Simulation summary

FeON [#139] by r²SCAN → band gap pressure coefficient -7.5 meV/GPa, calculated bandgap volume deformation potential α_V 1.14 eV, calculated rate of change of the minimum vertical gap with the natural logarithm of volume 1.14 eV, fractional change in magnetic moment per fractional change in volume 0.19, modulus of hydrostatic compression 150 GPa
CuMg₃₀FeO₃₂ [#123] by r²SCAN+U → band gap pressure coefficient -1.4 meV/GPa, calculated bandgap volume deformation potential α_V 0.23 eV, fractional change in magnetic moment per fractional change in volume 0.02, modulus of hydrostatic compression 167 GPa
Ca₂MnVO₇ [#8] by r²SCAN+U → band gap pressure coefficient 17.0 meV/GPa, calculated bandgap volume deformation potential α_V -1.31 eV, calculated rate of change of the minimum vertical gap with the natural logarithm of volume -1.40 eV, fractional change in magnetic moment per fractional change in volume 0.08, modulus of hydrostatic compression 77.3 GPa
Li₃TaO₄ [#12] by r²SCAN → band gap pressure coefficient -24.0 meV/GPa, calculated bandgap volume deformation potential α_V 2.24 eV, calculated rate of change of the minimum vertical gap with the natural logarithm of volume 2.08 eV, modulus of hydrostatic compression 93.4 GPa
Cs₃Cr₂Cl₉ [#194] by r²SCAN+U+rVV10 → band gap pressure coefficient -49.5 meV/GPa, calculated bandgap volume deformation potential α_V 0.80 eV, calculated rate of change of the minimum vertical gap with the natural logarithm of volume 0.80 eV, fractional change in magnetic moment per fractional change in volume 0.04, modulus of hydrostatic compression 16.2 GPa
ordered Mg₀.₂₅Hg₀.₂₅Zn₀.₅S [#121] by r²SCAN → band gap pressure coefficient 50.6 meV/GPa, calculated bandgap volume deformation potential α_V -3.44 eV, calculated rate of change of the minimum vertical gap with the natural logarithm of volume -3.44 eV, modulus of hydrostatic compression 68.0 GPa
ordered Cd₀.₈₇₅Zn₀.₁₂₅Te [#216] by r²SCAN+rVV10 → band gap pressure coefficient 71.8 meV/GPa, calculated bandgap volume deformation potential α_V -3.13 eV, modulus of hydrostatic compression 43.6 GPa
Al2SnS4 [Cccm] by r²SCAN → band gap pressure coefficient -47.7 meV/GPa, calculated bandgap volume deformation potential α_V 1.99 eV, calculated rate of change of the minimum vertical gap with the natural logarithm of volume 1.99 eV, modulus of hydrostatic compression 41.8 GPa
CoPdTeO6 [P-31c] by r²SCAN+U → band gap pressure coefficient -4.5 meV/GPa, calculated bandgap volume deformation potential α_V 0.62 eV, calculated rate of change of the minimum vertical gap with the natural logarithm of volume 0.34 eV, fractional change in magnetic moment per fractional change in volume 0.02, modulus of hydrostatic compression 137 GPa
CrSn(BO₃)₂ [#2] by r²SCAN+U → band gap pressure coefficient -33.8 meV/GPa, calculated bandgap volume deformation potential α_V 4.42 eV, calculated rate of change of the minimum vertical gap with the natural logarithm of volume 4.57 eV, fractional change in magnetic moment per fractional change in volume 0.12, modulus of hydrostatic compression 131 GPa
HfGeCl₆ [#163] by r²SCAN+rVV10 → band gap pressure coefficient -135 meV/GPa, calculated bandgap volume deformation potential α_V 2.02 eV, calculated rate of change of the minimum vertical gap with the natural logarithm of volume 1.43 eV, modulus of hydrostatic compression 15.0 GPa
weberite-type Ag₂ZnFeF₇ by r²SCAN+U → band gap pressure coefficient -42.2 meV/GPa, calculated bandgap volume deformation potential α_V 3.45 eV, calculated rate of change of the minimum vertical gap with the natural logarithm of volume 3.46 eV, fractional change in magnetic moment per fractional change in volume 0.02, modulus of hydrostatic compression 81.7 GPa
BaCrF4 [C2/m] by r²SCAN+U → band gap pressure coefficient -10.2 meV/GPa, calculated bandgap volume deformation potential α_V 0.37 eV, calculated rate of change of the minimum vertical gap with the natural logarithm of volume 1.79 eV, fractional change in magnetic moment per fractional change in volume 0.03, modulus of hydrostatic compression 36.5 GPa
Ba₂GeAsN [#11] by r²SCAN+rVV10 → band gap pressure coefficient 30.0 meV/GPa, calculated bandgap volume deformation potential α_V -1.34 eV, calculated rate of change of the minimum vertical gap with the natural logarithm of volume -0.11 eV, modulus of hydrostatic compression 44.7 GPa
C₈H₁₃ClN₄O₃ [#5] by r²SCAN+rVV10 → band gap pressure coefficient -10.6 meV/GPa, calculated bandgap volume deformation potential α_V 0.19 eV, calculated rate of change of the minimum vertical gap with the natural logarithm of volume 0.19 eV, modulus of hydrostatic compression 17.9 GPa
WO3 [R-3c] by r²SCAN → band gap pressure coefficient 138 meV/GPa, calculated bandgap volume deformation potential α_V -6.27 eV, calculated rate of change of the minimum vertical gap with the natural logarithm of volume -6.27 eV, modulus of hydrostatic compression 45.5 GPa [experimental value: WO3 (P21/c): bulk modulus 27 GPa]
Fe6OF11 [P1] by r²SCAN+U → band gap pressure coefficient -9.0 meV/GPa, calculated bandgap volume deformation potential α_V 1.02 eV, fractional change in magnetic moment per fractional change in volume 0.08, modulus of hydrostatic compression 113 GPa
SrHfO3 [P4mm] by r²SCAN → band gap pressure coefficient 12.6 meV/GPa, calculated bandgap volume deformation potential α_V -2.12 eV, calculated rate of change of the minimum vertical gap with the natural logarithm of volume -0.29 eV, modulus of hydrostatic compression 168 GPa
Ba₂YO₃F [#129] by r²SCAN → band gap pressure coefficient -5.8 meV/GPa, calculated bandgap volume deformation potential α_V 0.49 eV, calculated rate of change of the minimum vertical gap with the natural logarithm of volume 0.51 eV, modulus of hydrostatic compression 84.3 GPa
CaGa₂I₆ [#146] by r²SCAN+rVV10 → band gap pressure coefficient -108 meV/GPa, calculated bandgap volume deformation potential α_V 1.16 eV, calculated rate of change of the minimum vertical gap with the natural logarithm of volume 0.55 eV, modulus of hydrostatic compression 10.7 GPa
MoP₃O₉ [#9] by r²SCAN+U → band gap pressure coefficient 31.7 meV/GPa, calculated bandgap volume deformation potential α_V -1.57 eV, fractional change in magnetic moment per fractional change in volume -0.01, modulus of hydrostatic compression 49.5 GPa
Cs₃OCl [#62] by r²SCAN+rVV10 → band gap pressure coefficient 222 meV/GPa, calculated bandgap volume deformation potential α_V -4.27 eV, calculated rate of change of the minimum vertical gap with the natural logarithm of volume -4.30 eV, modulus of hydrostatic compression 19.2 GPa
orthorhombic Sr₂Ge by r²SCAN → band gap pressure coefficient -28.2 meV/GPa, calculated bandgap volume deformation potential α_V 0.84 eV, calculated rate of change of the minimum vertical gap with the natural logarithm of volume 0.84 eV, modulus of hydrostatic compression 29.7 GPa
Rb₂Pt(CN)₄ [#74] by r²SCAN → band gap pressure coefficient -369 meV/GPa, calculated bandgap volume deformation potential α_V 5.85 eV, calculated rate of change of the minimum vertical gap with the natural logarithm of volume 5.86 eV, modulus of hydrostatic compression 15.8 GPa